Simulation summary

Compound	Symmetry	Method	Result
monoclinic CaHfNa2S4	P2/m, monoclinic	DFT (r2SCAN)	electrons per atom (filled shells, Hf 5d) 2.5; electrons per atom (filled shells, S 3p) 5.1; band centre from the valence band top (filled shells, S 3p) -1.96 eV
ZrCuZn5	P4/mmm	DFT (r2SCAN)	electrons per atom (filled shells, Zr 4d) 4.1; band centre from the Fermi level (filled shells, Zr 4d) -1.79 eV; electrons per atom (filled shells, Cu 3d) 9.8; band centre from the Fermi level (filled shells, Cu 3d) -3.47 eV; electrons per atom (filled shells, Zn 3d) 10; band centre from the Fermi level (filled shells, Zn 3d) -7.22 eV
monoclinic C5H4N2O4Zn	P21/c, monoclinic	r2SCAN+rVV10	electrons per atom (filled shells, Zn 3d) 10; band centre from the valence band top (filled shells, Zn 3d) -4.38 eV; electrons per atom (filled shells, C 2p) 2.4; band centre from the valence band top (filled shells, C 2p) -5.48 eV; electrons per atom (filled shells, O 2p) 4.8; band centre from the valence band top (filled shells, O 2p) -3.93 eV
monoclinic AlCa2Ga2	C2/m, monoclinic	DFT (r2SCAN)	electrons per atom (filled shells, Ga 4s) 1.3; band centre from the Fermi level (filled shells, Ga 4s) -6.15 eV; electrons per atom (filled shells, Ga 4p) 2.8; band centre from the Fermi level (filled shells, Ga 4p) -1.98 eV; electrons per atom (filled shells, Al 3p) 2.4; band centre from the Fermi level (filled shells, Al 3p) -2.92 eV
La3RhPd2	Cmmm	DFT (r2SCAN)	electrons per atom (filled shells, Pd 4d) 9.3; band centre from the Fermi level (filled shells, Pd 4d) -3.29 eV
trigonal Ge2InLa6S14	P3, trigonal	DFT (r2SCAN)	electrons per atom (filled shells, La 5d) 1.7; electrons per atom (filled shells, La 4f) 0.2; band centre from the Fermi level (filled shells, La 4f) -3.50 eV; electrons per atom (filled shells, In 5s) 0.9; band centre from the Fermi level (filled shells, In 5s) -8.12 eV; electrons per atom (filled shells, In 5p) 1.4
orthorhombic BiNi2Sn	Pmmn, orthorhombic	DFT (r2SCAN)	electrons per atom (filled shells, Bi 6s) 1.8; band centre from the Fermi level (filled shells, Bi 6s) -11.32 eV; electrons per atom (filled shells, Bi 6p) 3.3; band centre from the Fermi level (filled shells, Bi 6p) -3.61 eV
ScRhSb	F-43m	DFT (r2SCAN)	electrons per atom (filled shells, Sb 5p) 3.7; band centre from the Fermi level (filled shells, Sb 5p) -3.04 eV
monoclinic BrPr3S8Si2	C2/c, monoclinic	DFT (r2SCAN)	electrons per atom (filled shells, Pr 5d) 1.7; electrons per atom (filled shells, Si 3p) 2.2; electrons per atom (filled shells, S 3p) 4.7; band centre from the valence band top (filled shells, S 3p) -2.03 eV; electrons per atom (filled shells, Br 4p) 5.5; band centre from the valence band top (filled shells, Br 4p) -1.52 eV
monoclinic Al3C3W2Y4	C2/c, monoclinic	DFT (r2SCAN)	electrons per atom (filled shells, C 2p) 3.2; band centre from the Fermi level (filled shells, C 2p) -3.43 eV
rhombohedral Rh3Ti4	R-3, rhombohedral	DFT (r2SCAN)	electrons per atom (filled shells, Ti 3d) 2.8; band centre from the Fermi level (filled shells, Ti 3d) -2.29 eV; electrons per atom (filled shells, Rh 4d) 8.3; band centre from the Fermi level (filled shells, Rh 4d) -3.66 eV
orthorhombic Ag3CsDy2Te5	Cmcm, orthorhombic	r2SCAN+rVV10	electrons per atom (filled shells, Cs 5p) 6.0; band centre from the valence band top (filled shells, Cs 5p) -8.79 eV; electrons per atom (filled shells, Ag 4d) 9.9; band centre from the valence band top (filled shells, Ag 4d) -4.38 eV; electrons per atom (filled shells, Dy 5d) 1.9; electrons per atom (filled shells, Te 5s) 1.8
V4MoMn	P4/mmm	DFT (r2SCAN)	electrons per atom (filled shells, V 3d) 3.9; band centre from the Fermi level (filled shells, V 3d) -1.49 eV; electrons per atom (filled shells, Mo 4d) 5.5; band centre from the Fermi level (filled shells, Mo 4d) -2.20 eV; electrons per atom (filled shells, Mn 3d) 5.9; band centre from the Fermi level (filled shells, Mn 3d) -2.09 eV
monoclinic ZnNpF6·3H2O	C2/c, monoclinic	r2SCAN+U	electrons per atom (filled shells, Zn 3d) 10; band centre from the valence band top (filled shells, Zn 3d) -3.74 eV; electrons per atom (filled shells, Np 6d) 1.2; band centre from the valence band top (filled shells, Np 6d) -4.39 eV; electrons per atom (filled shells, Np 5f) 3.5; band centre from the valence band top (filled shells, Np 5f) -0.77 eV
tetragonal AlLa2Li3Sn4	P-4m2, tetragonal	DFT (r2SCAN)	electrons per atom (filled shells, Sn 5s) 1.4; band centre from the Fermi level (filled shells, Sn 5s) -7.48 eV; electrons per atom (filled shells, Sn 5p) 3.1; band centre from the Fermi level (filled shells, Sn 5p) -2.29 eV
tetragonal O7Os2Rb2Sr	I4/mmm, tetragonal	DFT (r2SCAN)	electrons per atom (filled shells, Rb 4p) 5.9; band centre from the valence band top (filled shells, Rb 4p) -10.68 eV; electrons per atom (filled shells, Os 5d) 5.4; band centre from the valence band top (filled shells, Os 5d) -4.78 eV; electrons per atom (filled shells, O 2p) 5.0; band centre from the valence band top (filled shells, O 2p) -4.13 eV
C16H16N2S2	P-1	r2SCAN+rVV10	electrons per atom (filled shells, C 2p) 2.8; band centre from the valence band top (filled shells, C 2p) -5.02 eV; electrons per atom (filled shells, H 1s) 0.7; band centre from the valence band top (filled shells, H 1s) -5.99 eV; electrons per atom (filled shells, N 2p) 3.5; band centre from the valence band top (filled shells, N 2p) -5.93 eV
monoclinic BaBiPd2Sb	P21/m, monoclinic	r2SCAN+rVV10	electrons per atom (filled shells, Ba 5p) 6.0; band centre from the Fermi level (filled shells, Ba 5p) -13.51 eV; electrons per atom (filled shells, Pd 4d) 9.4; band centre from the Fermi level (filled shells, Pd 4d) -3.04 eV; electrons per atom (filled shells, Bi 6s) 1.8; band centre from the Fermi level (filled shells, Bi 6s) -11.02 eV
orthorhombic BiCsF4	Cmcm, orthorhombic	DFT (r2SCAN)	electrons per atom (filled shells, F 2p) 5.7; band centre from the valence band top (filled shells, F 2p) -3.35 eV
V6MnGe	Pm-3	DFT (r2SCAN)	electrons per atom (filled shells, Ge 4p) 3.2; band centre from the Fermi level (filled shells, Ge 4p) -3.94 eV
tetragonal Bi2Pt4Sb2Ti3	I-42m, tetragonal	DFT (r2SCAN)	electrons per atom (filled shells, Ti 3d) 2.8; band centre from the valence band top (filled shells, Ti 3d) -2.02 eV; electrons per atom (filled shells, Pt 5d) 9.0; band centre from the valence band top (filled shells, Pt 5d) -4.03 eV; electrons per atom (filled shells, Bi 6s) 1.7; band centre from the valence band top (filled shells, Bi 6s) -11.35 eV
cubic InNb6Sn	Pm-3, cubic	DFT (r2SCAN)	electrons per atom (filled shells, Nb 4d) 4.3; band centre from the Fermi level (filled shells, Nb 4d) -1.73 eV; electrons per atom (filled shells, In 5s) 1.0; band centre from the Fermi level (filled shells, In 5s) -6.50 eV; electrons per atom (filled shells, In 5p) 2.3; band centre from the Fermi level (filled shells, In 5p) -2.52 eV
monoclinic KNp4O12	C2/m, monoclinic	r2SCAN+U	electrons per atom (filled shells, K 3p) 6.0; band centre from the valence band top (filled shells, K 3p) -11.90 eV; electrons per atom (filled shells, Np 6d) 1.5; band centre from the valence band top (filled shells, Np 6d) -3.61 eV; electrons per atom (filled shells, Np 5f) 3.6; band centre from the valence band top (filled shells, Np 5f) -1.76 eV
trigonal Cs2H6MgMn	P-3m1, trigonal	DFT (r2SCAN)	electrons per atom (filled shells, Cs 5p) 6.0; band centre from the valence band top (filled shells, Cs 5p) -10.03 eV; electrons per atom (filled shells, Mn 3d) 6.1; band centre from the valence band top (filled shells, Mn 3d) -1.49 eV; electrons per atom (filled shells, H 1s) 1.5; band centre from the valence band top (filled shells, H 1s) -4.13 eV
Ca3NiGa3Ge2	P-62m	DFT (r2SCAN)	electrons per atom (filled shells, Ge 4s) 1.5; band centre from the Fermi level (filled shells, Ge 4s) -8.11 eV; electrons per atom (filled shells, Ge 4p) 3.5; band centre from the Fermi level (filled shells, Ge 4p) -1.98 eV
orthorhombic BeCl4Sn	Pmn21, orthorhombic	r2SCAN+rVV10	electrons per atom (filled shells, Sn 5s) 1.9; band centre from the valence band top (filled shells, Sn 5s) -4.54 eV; electrons per atom (filled shells, Sn 5p) 1.3; electrons per atom (filled shells, Cl 3p) 5.4; band centre from the valence band top (filled shells, Cl 3p) -2.63 eV
orthorhombic Cu3InY2	Fmmm, orthorhombic	DFT (r2SCAN)	electrons per atom (filled shells, Y 4d) 2.1; band centre from the Fermi level (filled shells, Y 4d) -2.15 eV; electrons per atom (filled shells, Cu 3d) 9.7; band centre from the Fermi level (filled shells, Cu 3d) -3.02 eV; electrons per atom (filled shells, In 5s) 1.3; band centre from the Fermi level (filled shells, In 5s) -6.00 eV
CoRhPd	Cmcm	DFT (r2SCAN)	electrons per atom (filled shells, Co 3d) 7.6; band centre from the Fermi level (filled shells, Co 3d) -3.01 eV; electrons per atom (filled shells, Rh 4d) 8.3; band centre from the Fermi level (filled shells, Rh 4d) -2.71 eV; electrons per atom (filled shells, Pd 4d) 9.3; band centre from the Fermi level (filled shells, Pd 4d) -2.83 eV
Sr4Ru4O11	P1	DFT (r2SCAN)	electrons per atom (filled shells, Ru 4d) 6.1; band centre from the Fermi level (filled shells, Ru 4d) -3.79 eV; electrons per atom (filled shells, O 2p) 5.0; band centre from the Fermi level (filled shells, O 2p) -4.60 eV
monoclinic AcNa3Pu2S6	C2/m, monoclinic	DFT (r2SCAN)	electrons per atom (filled shells, Ac 6d) 1.8; electrons per atom (filled shells, Ac 5f) 0.5; band centre from the valence band top (filled shells, Ac 5f) -3.04 eV; electrons per atom (filled shells, Pu 6d) 2.0; electrons per atom (filled shells, Pu 5f) 5.3; band centre from the valence band top (filled shells, Pu 5f) -0.59 eV
orthorhombic Br3CsSr	Pnma, orthorhombic	r2SCAN+rVV10	electrons per atom (filled shells, Cs 5p) 6.0; band centre from the valence band top (filled shells, Cs 5p) -6.18 eV; electrons per atom (filled shells, Br 4p) 5.8; band centre from the valence band top (filled shells, Br 4p) -0.68 eV
monoclinic CuLa3Se6	P21/m, monoclinic	r2SCAN+rVV10	electrons per atom (filled shells, La 5d) 1.8; electrons per atom (filled shells, La 4f) 0.2; band centre from the valence band top (filled shells, La 4f) -1.52 eV; electrons per atom (filled shells, Cu 3d) 9.7; band centre from the valence band top (filled shells, Cu 3d) -1.74 eV; electrons per atom (filled shells, Se 4p) 4.6